Sb2SnTe3Se2 in P1
functional: r2SCAN+D3(BJ)
volume per atom: 35.9 Å3/atom

Cs2AuCdO in #11
functional: r2SCAN
volume per atom: 31.5 Å3/atom